Computed values

rev-vdW-DF2 predicts that Cd2 Hg1 Te4 Zn1 (Pm, no. 6) has a mixing energy relative to Cd3ZnTe4 and Hg3ZnTe4 in the Amm2 structure of 1.384 meV per atom.